Simulation summary

An In atom (bonded to 6 O; 3.80 Å from the defect) at an O vacancy (charge 0; the missing O was bonded to 1 In, 2 Ga and 1 Zn; nearest metals In at 1.2 Å, Ga at 1.7 Å, Ga at 2.3 Å, Zn at 2.6 Å and In at 3.6 Å) in melt-quenched amorphous InGaZnO$_4$ (quench rate 270 K/ps) was studied in LAK on r²SCAN geometries (remark: such values missed their lab check, which had only other elements; a learned potential made the glass), where its quadrupole coupling C_Q of ¹¹⁵In equals -190 MHz.